First-principles data

We ran HSE06 on r2SCAN geometries on an O atom (bonded to 1 In and 3 Zn; 2.60 Å from the defect) at interstitial H (charge +1; as a hydroxyl; nearest metals Zn at 2.3 Å, Ga at 2.4 Å, Zn at 2.8 Å, Zn at 2.9 Å and Zn at 3.1 Å) in amorphous InGaZnO4 with a low mass density of 5.53 g cm⁻³ (remark: such values missed their lab check; a learned potential made the glass) and found that its oxygen-17 quadrupolar coupling C_Q is -3.50 MHz.